Simulation summary

| Compound | Case | Theory | Remark | Magnetic moment of the Mn solute [μB] |
|---|---|---|---|---|
| manganese at a Σ5 (001) twist grain boundary in face-centered cubic iridium | dopant on Ir site, 2.71 dopant atoms/nm² | DFT-LDA | - | 3.17 |
| symmetric Σ7 (321)[-111] tilt grain boundary in RuAl (CsCl structure) decorated with Mn on Al sites | boundary loaded with 3.0 solute atoms per nm² | DFT (PBEsol) | the solute's site lies off the boundary plane | 2.60 |